DFT results

| Compound | Symmetry | System | Functional | Number of unpaired electrons (q = +4) | Number of unpaired electrons (q = +3) | Number of unpaired electrons (q = +2) | Number of unpaired electrons (q = +1) | Number of unpaired electrons (q = 0) | Number of unpaired electrons (q = -2) |
|---|---|---|---|---|---|---|---|---|---|
| Ti4BaO9 | Pmmn | Ba vacancy (VBa) | r²SCAN with HSE06 band edges | 0.00 | 1 | 2 | 1 | 0.00 | 0.00 |